DFT results

compound, system, functional, distance from Ti to its nearest bonded O neighbour [Å], longest Ti-O bond distance [Å], r(Ti_surf–S_ads) [Å]
clean anatase TiO₂(101) surface, "surface Ti atom (bonded to 5 O, and to S of the adsorbate; 0.7 Å below the adsorbate-free surface's top heavy atom) beside intact adsorbed EtSH, coverage 0.86 per nm²", r2SCAN+rVV10, 1.83, 2.05, 2.71